Q: What does r²SCAN+rVV10//rev-vdW-DF2 give for the reaction Ru(Cp)* + O* → Ru(cyclo[CCHCHCHCH])* + OH* on Ru(0001) (remark: the same calculation in rev-vdW-DF2 missed its lab check)?
A: The activation barrier from reactants adsorbed at infinite separation is 1.90 eV.

Q: What does r²SCAN+rVV10 give for TiO2:Al,F (rutile, 1 Al_Ti + 1 F_O in 8 f.u.) ((001) film, biaxial strain ε = -2%, minimum-energy configuration among those sampled, Cm space group) (remark: not checked against measurements)?
A: The proportion of the valence band edge derived from oxygen states is 0.98, the Ti character of the CBM is 0.93 and the O character of the CBM is 0.06.

Task: estimate the transition-state theory on r²SCAN+rVV10 result for the reaction Si-O + CH3OH → Si-OCH3 + H-O of one molecule with one Si-O bond in organosilicate glass (SiCOH) with two methyl groups to three Si (modelled as Si27C18O45H54) (at one 1.62 Å bond picked as typical, with the attacked Si bonded to 3 O and 1 C, and the leaving O to 2 Si at an angle of 150° to the bond) (remark: not checked against measurements; the glass is a bond-switching model; no tunnelling or back reaction).
Answer: pre-exponential factor including the ZPE term at 900 °C (log10 of the value in s⁻¹) 11.4

Task: estimate the ωB97M-V//ωB97X-D3(BJ) result for the gas-phase dissociation i-C3F7CN⁻ (much stretched) → CF3CFCN + CF3⁻ (parent molecule: heptafluoroisobutyronitrile) (remark: not checked against measurements).
Answer: 0 K dissociation energy 2.88 eV

Task: estimate the r²SCAN on r²SCAN+rVV10 geometries result for intact adsorbed aniline on amorphous SiO2 with 4.1 Si-CH3 per nm² (coverage 0.69 per nm²) (remark: one small patch, and a learned potential made the glass).
Answer: vacuum level with the adsorbate relative to that of the adsorbate-free surface 0.19 eV

Task: estimate the RPBE result for Al at the coincidence interface of Cu(111) with Ru(0001) (one solute atom per 0.72 nm², matched at 13:12 surface cells, rotated by 16.1°, Ru strained by -2.7% and -2.7%) (remark: the same calculation in r2SCAN missed its lab check; an idealized interface, with no sites tried inside the Ru; the conductor would break within itself first).
Answer: free-surface minus interface segregation energy per solute atom (Rice-Wang, negative = embrittling), with the solute on the Ru fracture surface 0.71 eV

Q: What does rev-vdW-DF2 give for the reaction Co(acac)3(g) + AlH3(N(CH3)3)(g) → CoAl(s) + 11/2 C2H4(g) + HCN(g) + 6 CO(g) + 5 H2(g) (acac: acetylacetonate) (remark: this method missed its lab check, putting depositions too far uphill)?
A: The reaction energy (electronic) is 12.89 eV, the reaction free energy at 200 °C with each gas at 1 bar is 0.04 eV, the reaction free energy at 300 °C with each gas at 1 bar is -2.27 eV and the reaction free energy at 400 °C with each gas at 1 bar is -4.58 eV.

Q: What does DFT-r2SCAN give for Ru on Cu's site at the intrinsic stacking fault on (111) in Cu (space group Fm-3m) (remark: this method missed its lab check)?
A: The Δγ per 1% of sites (dilute random solution estimate) is 1.5 mJ/m².

Task: estimate the DFT-HSE06 result for the La_{Zr} defect in monoclinic zirconium dioxide (charge 0, spin 1/2, about C1 symmetry, nucleus: La with 7 O at 2.25 to 2.44 Å, part of the defect, 2.37 Å from the atom with the most spin) (remark: a lower, rearranged state exists; the isotropic part lacks core polarization).
Answer: ¹³⁹La isotropic hyperfine coupling constant 123 MHz and axial component T of the ¹³⁹La A-tensor (A∥ = a_iso + 2T) 38.9 MHz

Task: estimate the PBE0-D3(BJ) result for the gas-phase reaction TiF4(SMe2) → TiF4 + Me2S (remark: not checked against measurements).
Answer: bond dissociation enthalpy at 298 K 51.4 kJ/mol and entropy of reaction, ΔS_rxn (T = 298 K, P = 1 bar) 142 J/(mol K)

Q: What does ωB97X-D3(BJ) give for gaseous BN⁻ (doublet, anion of: boron mononitride)?
A: The zero-point vibrational energy (ZPVE) is 0.109 eV and the harmonic vibrational wavenumber is 1763 1/cm.

Q: What does rev-vdW-DF2 give for *SiF3I → *SiF2I + *F on the Co/Si-terminated CoSi(100) facet (remark: not checked against measurements)?
A: The reaction energy E_rxn, non-interacting separate adsorbates is -0.95 eV.

Q: What does r²SCAN with half a core hole give for an O atom (of a hydroxyl; neighbours In at 2.08 Å (which has 6 O), In at 2.20 Å (5 O); H at 0.971 Å; 0.97 Å from the defect) at interstitial H (charge +1; as a hydroxyl; nearest metals Ga at 2.4 Å, Zn at 2.5 Å, In at 2.5 Å, Zn at 2.7 Å and In at 2.7 Å) in amorphous oxide with a metal composition of In:Ga:Zn = 4:2:3 (1 eV smearing, energy calibration from the experimental ZnO peak position) (remark: such values missed their lab check; a learned potential made the glass)?
A: The O K-edge absorption threshold (taken at a cross-section of 0.25 Mb) is 533.09 eV, the normalized first moment of the O K-edge XAS spectrum over 528–548 eV is 539.90 eV, the O K-edge XAS peak position (1st of 2 peaks) is 535.1 eV and the O K-edge absorption peak energy (2nd of 2 peaks) is 538.7 eV.

Q: What does HSE06 on r²SCAN geometries give for interstitial Co in amorphous HfSiO4 (averaged over the lowest-energy site in each cell) (remark: not checked against measurements; a learned potential made the glass)?
A: The (+3/+2) defect level above the top of the valence band is 0.59 eV and the (+2/+1) defect level above the top of the valence band is 3.64 eV.

Q: What does HSE06 on r²SCAN geometries give for an O atom (bonded to 3 In and 1 Ga; 3.58 Å from the defect) at an O vacancy holding one H (charge -1; as H on metal; the missing O was bonded to 3 In and 1 Ga; nearest metals In at 2.1 Å, In at 2.3 Å, Ga at 2.4 Å, In at 2.6 Å and Ga at 3.7 Å) in amorphous-phase InGaZnO4 (remark: such values missed their lab check; a learned potential made the glass; metals trap two of the electrons, and in HSE06 such forms are almost never as stable as charge +1)?
A: The oxygen-17 quadrupolar coupling C_Q is -2.10 MHz.

Task: estimate the rev-vdW-DF2 result for the reaction Rh(acac)(CO)2* + O* → Rh(acac)(CO)* + CO2* on Rh(211) (acac: acetylacetonate) (remark: this method missed its lab check; the path may rise further; only an estimate, as no saddle converged).
Answer: activation barrier from reactants adsorbed at infinite separation 1.97 eV